{"compound": "O10Te2V2Zn", "space_group": "P-1", "system": "neutral oxygen-site vacancy (site 1 of 5), vs. pure elements, 30 atoms/cell", "method": "r2SCAN meta-GGA", "formation energy [eV]": 3.33}
{"compound": "Pd3Ti", "space_group": "I4/mmm", "system": "neutral titanium-site vacancy, supercell of 32 atoms, under palladium-rich conditions", "method": "GGA-PBEsol", "formation energy [eV]": 1.53}
{"compound": "ordered Hf0.5Ti0.5I3", "space_group": "P-31m", "system": "neutral iodine-site vacancy, vs. pure elements, 24 atoms/cell", "method": "rVV10", "remark": "doubtful", "formation energy [eV]": 2.89}
{"compound": "C5NbSi4", "space_group": "P3m1", "system": "neutral silicon-site vacancy (site 4 of 4), vs. pure elements, 70 atoms/cell", "method": "MS1", "remark": "doubtful: it includes the strain energy of another functional's geometry", "formation energy [eV]": 7.38}
{"compound": "ordered In0.25Ga0.75Se", "system": "neutral gallium-site vacancy (site 1 of 3) in a sheet, vs. pure elements, 32 atoms/cell", "method": "r2SCAN meta-GGA", "formation energy [eV]": 2.17}
{"compound": "Pd6Sn2Te", "space_group": "P-62m", "system": "neutral Sn vacancy, 27-atom cell, from the pure elements", "method": "r2SCAN meta-GGA", "remark": "doubtful", "formation energy [eV]": 1.93}
{"compound": "Al6AsP3Sb2", "space_group": "P3m1", "system": "neutral antisite phosphorus on the aluminum sublattice (site 1 of 6), vs. pure elements, 48 atoms/cell", "method": "GGA-PBEsol", "formation energy [eV]": 1.23}
{"compound": "Hf2Se4TaTe2", "space_group": "P3m1", "system": "neutral selenium-site vacancy (site 2 of 4), vs. pure elements, 36 atoms/cell", "method": "HSE06+D3(BJ)", "remark": "doubtful: it includes the strain energy of another functional's geometry", "formation energy [eV]": 4.64}
{"compound": "Cd6HgTe7", "space_group": "R3m", "system": "neutral antisite cadmium on the tellurium sublattice (site 2 of 7), vs. pure elements, 42 atoms/cell", "method": "HSE06 hybrid DFT", "remark": "doubtful: it includes the strain energy of another functional's geometry", "formation energy [eV]": 3.68}
{"compound": "Al3Hf2Ir", "space_group": "R-3m", "system": "neutral antisite hafnium on the aluminum sublattice, vs. pure elements, 24 atoms/cell", "method": "DFT-LDA", "formation energy [eV]": 1.23}
{"compound": "Cs2MgI4", "space_group": "I4/mmm", "system": "neutral I vacancy (next to 2 Mg), 35-atom cell, from the pure elements", "method": "r2SCAN meta-GGA", "formation energy [eV]": 3.61}
{"compound": "As5B2Ga2In", "space_group": "Cm", "system": "neutral arsenic-site vacancy (site 1 of 5), vs. pure elements, 30 atoms/cell", "method": "HSE06 hybrid DFT", "remark": "doubtful: it includes the strain energy of another functional's geometry", "formation energy [eV]": 0.70}
{"compound": "Al5As8BGa2", "space_group": "Fmm2", "system": "neutral gallium-site vacancy, vs. pure elements, 32 atoms/cell", "method": "BEEF-vdW", "remark": "doubtful: it includes the strain energy of another functional's geometry", "formation energy [eV]": 2.86}
{"compound": "InO3Sc", "space_group": "R3", "system": "neutral indium-site vacancy (site 2 of 2), vs. pure elements, 40 atoms/cell", "method": "r2SCAN+rVV10", "formation energy [eV]": 8.28}
{"compound": "NiCu15", "space_group": "P-6m2", "system": "neutral O interstitial, 48-atom cell, Cu-rich", "method": "HSE06 hybrid DFT", "remark": "doubtful: it includes the strain energy of another functional's geometry", "formation energy [eV]": 0.38}
{"compound": "kingstonite (Rh3S4)", "space_group": "C2/m", "system": "neutral antisite rhodium on the sulfur sublattice (site 2 of 4), supercell of 42 atoms, under sulfur-rich conditions", "method": "vdW-DF-C09", "remark": "doubtful: it includes the strain energy of another functional's geometry", "formation energy [eV]": 6.12}
{"compound": "ordered Mg0.75Zn0.25La", "space_group": "P4/mmm", "system": "neutral antisite zinc on the lanthanum sublattice (14-fold site), vs. pure elements, 32 atoms/cell", "method": "SG4", "remark": "doubtful: it includes the strain energy of another functional's geometry", "formation energy [eV]": 1.08}
{"compound": "Sb6ScY5", "space_group": "C2/m", "system": "neutral yttrium-site vacancy (site 1 of 3), vs. pure elements, 36 atoms/cell", "method": "HSE06 hybrid DFT", "remark": "doubtful: it includes the strain energy of another functional's geometry", "formation energy [eV]": 5.49}
{"compound": "MgIn5Se8", "space_group": "I-4m2", "system": "neutral In vacancy (4-fold site), 28-atom cell, from the pure elements", "method": "PET-MAD-S 1.6 (machine-learned potential)", "formation energy [eV]": 0.98}
{"compound": "InMgNSc2", "space_group": "P4/mmm", "system": "neutral indium-site vacancy, vs. pure elements, 30 atoms/cell", "method": "r2SCAN meta-GGA", "formation energy [eV]": 3.50}
{"compound": "AgFeI4", "space_group": "I-4", "system": "neutral silver-site vacancy, vs. pure elements, 30 atoms/cell", "method": "r2SCAN meta-GGA", "remark": "not the ground state", "formation energy [eV]": 1.13}
{"compound": "Ag15Pt", "space_group": "P-6m2", "system": "neutral silver self-interstitial, supercell of 32 atoms, under silver-rich conditions", "method": "r2SCAN meta-GGA", "formation energy [eV]": 3.49}
{"compound": "Ti3Te", "space_group": "Pm-3n", "system": "neutral Ti-on-Te antisite, 32-atom cell, Ti-rich", "method": "r2SCAN+SOC", "remark": "doubtful: it includes the strain energy of another functional's geometry", "formation energy [eV]": 0.00}
{"compound": "ordered Mg0.5Zn0.5O", "space_group": "P2/m", "system": "neutral oxygen-site vacancy (next to 5 Mg and 1 Zn), vs. pure elements, 32 atoms/cell", "method": "BLYP", "remark": "doubtful: it includes the strain energy of another functional's geometry", "formation energy [eV]": 6.26}
{"compound": "Mg3Ir2RhSn3", "space_group": "P-62m", "system": "neutral Mg-on-Sn antisite, 27-atom cell, from the pure elements", "method": "r2SCAN+rVV10", "remark": "doubtful: it includes the strain energy of another functional's geometry", "formation energy [eV]": 0.33}
{"compound": "Cr2FeGaN", "space_group": "P4/mmm", "system": "neutral antisite iron on the chromium sublattice, vs. pure elements, 30 atoms/cell", "method": "GGA-PBEsol", "remark": "doubtful", "formation energy [eV]": 0.12}
{"compound": "Al4CN2O", "space_group": "I-42m", "system": "neutral C-on-N antisite, 40-atom cell, from the pure elements", "method": "HSE06 hybrid DFT", "remark": "doubtful: it includes the strain energy of another functional's geometry", "formation energy [eV]": 4.53}
{"compound": "Co2RhTi", "space_group": "P4/mmm", "system": "neutral antisite titanium on the rhodium sublattice, vs. pure elements, 32 atoms/cell", "method": "OFR2", "remark": "doubtful: it includes the strain energy of another functional's geometry", "formation energy [eV]": 0.42}
{"compound": "W3MoS5Te3", "space_group": "P3m1", "system": "neutral S vacancy (site 1 of 5), 36-atom cell, from the pure elements", "method": "r2SCAN+rVV10", "formation energy [eV]": 3.77}
{"compound": "In4Rb", "space_group": "I4/mmm", "system": "neutral indium-site vacancy (5-fold site), supercell of 25 atoms, under indium-rich conditions", "method": "r2SCAN+SOC", "remark": "doubtful: it includes the strain energy of another functional's geometry", "formation energy [eV]": 1.28}
{"compound": "C3Nb2Ta3Ti", "space_group": "P3m1", "system": "neutral antisite niobium on the tantalum sublattice (site 3 of 3), vs. pure elements, 36 atoms/cell", "method": "GGA-PBEsol", "formation energy [eV]": 0.11}
{"compound": "paraelectric antimony sulfoiodide", "system": "neutral iodine-site vacancy, vs. pure elements, 24 atoms/cell", "method": "HSE06+D3(BJ)", "remark": "doubtful: it includes the strain energy of another functional's geometry", "formation energy [eV]": 2.78}